Computed values

According to HSE06 on r²SCAN geometries, an O atom (bonded to 3 Ga; 3.21 Å from the defect) at interstitial H (charge +1; as a hydroxyl; nearest metals Zn at 2.4 Å, Ga at 2.5 Å, Ga at 2.8 Å, Ga at 2.8 Å and Ga at 2.9 Å) in amorphous GaZnO_x (Ga/Zn = 2/1) (remark: such values missed their lab check; a learned potential made the glass; includes a lasting rearrangement of the glass) has a ¹⁷O quadrupolar coupling constant C_Q of 5.45 MHz.
At the rev-vdW-DF2 level, MoOCl4(g) + 2 Al(CH3)3(g) → Mo(s) + 2 Al(CH3)Cl2(g) + CO(g) + 3 CH4(g) (remark: this method missed its lab check, putting depositions too far uphill) shows a reaction energy (electronic) of -3.54 eV, a Gibbs reaction energy at 200 °C, all gases at 1 bar each of -5.22 eV, a Gibbs reaction energy at 300 °C, all gases at 1 bar each of -5.56 eV and a Gibbs reaction energy at 400 °C, all gases at 1 bar each of -5.89 eV.
According to TASK on r²SCAN+rVV10 geometries, a RuAl(110)/FE-Hf0.5Zr0.5O2(001) (Pca2_1)/RuAl(110) junction at zero bias (short circuit) (8 cation planes thick, ordered alloy, CsCl-type RuAl strained to fit the film, abrupt single-domain model, polarization counted from cubic fluorite, with 1 O added for each outermost cation at its top interface, polarized away from the top interface) (remark: not checked against measurements; an electrode reconstructed) has an E⊥ in the film (normal to the film plane, negative if opposing P) of 0.1 MV/cm.
At the HSE06-D3(BJ)//r²SCAN+rVV10 with a ωB97M-V cluster correction level, the etch step (*O)3SiF + CHF3(g) → (*O)2SiF2 + *OCHF2 (CHF3 breaking the Si-O back bond) on amorphous SiO2 with a surface F coverage of 4.1 nm⁻² (reacting Si: initial d(Si-F) = 1.56 Å, d(Si-O) = 1.61, 1.62, 1.64 Å, 1.64 Å bond broken, 1.45 nm² supercell) (remark: not checked against measurements; one patch of a glass that a learned potential made; one site of one small amorphous model; the surface is metastable, as it has a lower form) shows an energy of adsorption before reaction (negative = favourable) of -0.32 eV and a reaction energy ΔEr (product relative to isolated reactants) of -1.28 eV.
At the r²SCAN level, Mg on Al's site next to interstitial H in rhombohedral LaAlO3 [R-3c] (charge -2, C1 symmetry, local vibrational mode: the highest of 3) (remark: may depend on the cell's size and k-points) shows a harmonic frequency shift on replacing the defect's hydrogen with deuterium of -534.6 cm⁻¹ and a ratio of harmonic wavenumbers before and after replacing the H atom in the defect with deuterium of 1.407.
According to r²SCAN+rVV10 on rev-vdW-DF2 geometries, an ordered monolayer of the alkyne C14H26 (Ge-H* + R-C≡CH → Ge-CH=CHR*, R = dodecyl) on Ge(111) with every atop Ge site capped by one H atom (remark: not checked against measurements; a small difference, which magnifies errors) has an incremental reaction energy per added molecule (3.61 → 4.81 nm⁻², negative if exothermic) of -3.3 eV.
At the rev-vdW-DF2 level, the band of the Ru-F stretch of F bonded to Ru and W (mixed with the skeletal bend at W bonded to five F and three Ru; one mode per cell) at the reacting site after the step WF6 → WF5* + F* on pristine Ru(0001) slab (A_cell = 1.0 nm²) (remark: not checked against measurements; the product may have lower forms) shows an IIR per cell (E ⊥ surface) of 13 km/mol.
According to r²SCAN, an ordered alloy with Si on 1 of 8 N sites in TiN [Fm-3m] (neutral Ti8N7Si cell of symmetry Fm-3m) has a lattice constant a_avg expressed for the parent unit cell of 4.350 Å.
According to HSE06 ΔSCF on r²SCAN+rVV10 geometries, a surface S atom (bonded to 3 O of the adsorbate; 1.1 Å above the adsorbate-free surface's top heavy atom) beside reacted O3 (split into 3 × O (on S and Zn)) on bare zinc-blende ZnS(110) (adsorption density 0.82 nm⁻²) (remark: its lab check passed, but had no case like this; other products may be lower) has a S 2p3/2 binding energy (referenced to the vacuum level of the adsorbate-free surface, calibrated to one measured line) of 172.29 eV and a S 2p3/2 binding energy shift relative to the substrate peak of 5.24 eV.
According to ωB97M-V/SMD//B3LYP-D4, the aqueous cleavage of the Ge-H bond of Ge(GeH3)3-H (a cluster model of germanium) by NH2O⁻ (3 further explicit waters, etchant at 1 mol/L, direct path with no adduct) (remark: this method missed its lab check; ωB97M-V's barriers for Ge and SiGe are far above those from measured etch rates) has an activation free energy at 25 °C (largest rise from the reactants or any earlier minimum) of 122.9 kJ mol⁻¹, a log10 of the Eyring rate constant per bond (s⁻¹) at 25 °C and 1 M etchant of -8.7 and an Eyring log(k2/M⁻¹ s⁻¹) per bond at 25 °C and infinite dilution of -8.7.
At the HSE06-D3(BJ)//r²SCAN+rVV10 level, the etch step (*NH)(*O)SiF2 + HF(g) + H2O(g) → (*NH)SiF3 + *OH + H2O(g) (HF breaking the Si-O back bond, with H2O as the proton's relay; once the site has reacted with 1 HF) on amorphous Si2N2O with NH2, OH and NH surface densities of 1.7, 3.4 and 3.4 nm⁻², respectively (Si with initial-state bonds to F at 1.58 and 1.60 Å, to O at 1.62 Å and to N at 1.68 Å, 1.62 Å bond cleaving, in a 1.18 nm² cell) (remark: not checked against measurements; its edge-sharing tetrahedra may be unusually reactive; one patch of a glass that a learned potential made; one site of one small amorphous model; the surface is metastable, as it has a lower form) shows a ΔE (separated reactants → separated products) of -0.27 eV and an adsorbed product complex energy with respect to the isolated reactants of -0.72 eV.
According to ωB97M-V//ωB97X-D3(BJ), gaseous Y(NH2)(NMe2)2 (name: amidobis(dimethylamido)yttrium) has a nitrogen 2p content of the orbital vacated by vertical electron removal of 73 %, a hydrogen 1s content of the orbital vacated by vertical electron removal of 18 % and an RMS radius of the vertically ionized orbital of 1.8 Å.
At the PBEsol on r²SCAN geometries level, amorphous SiO2 (densified) containing one interstitial Mo atom (q = +1, mean over supercells) (remark: not checked against measurements; the glass is a bond-switching model) shows an overall barrier to travel 10 Å from the most stable position of 1.25 eV.
According to ωB97X-D3(BJ), the transition state of the gas-phase protolysis WH(CH3O)Cp2 + CH3OH → W(CH3O)2Cp2 + H2 (singlet-state reaction) has an absolute frequency of the imaginary mode of 1309 cm⁻¹, a r(W–H) for the extra bond linking the two reactants of 2.00 Å, a Mayer bond order of the additional W–H bond between the two reactants of 0.22 and a total Hirshfeld charge of the reactant 1 fragment of 0.00 e.
At the HISS level, As on Si's site near the interface of SiO2 on Si(001) (model 3) (1.6 Å from interface 2 in a-SiO2, coordinated by 4 O) (remark: one site in one model; the same calculation in HSE06 missed its lab check) shows a Fermi energy relative to the Si VBM at which charge states 0 and -1 are equally stable of 1.26 eV.
According to HSE06, a N–Y defect pair (N_O–Y_Hf) in m-hafnium oxide (ground-state configuration in each charge state) (remark: the supercell may bias an open shell's anisotropy; not checked against measurements) has a defect level E(+4/+3) − Ev, hydrostatic strain with ΔV/V₀ = -1.5% of 0.635 eV, a defect level E(+4/+3) − Ev, hydrostatic strain with ΔV/V₀ = +1.5% of 0.797 eV, a CTL (+4/+3) referenced to the valence band edge, -2% in-plane biaxial strain on (001) of 0.659 eV, a CTL (+4/+3) referenced to the valence band edge, +2% in-plane biaxial strain on (001) of 0.860 eV, a Fermi level above EV at which the stable charge state changes between +4 and +3, at -1% strain under uniaxial stress along [100] of 0.727 eV and a Fermi level above EV at which the stable charge state changes between +4 and +3, at +1% strain under uniaxial stress along [100] of 0.687 eV.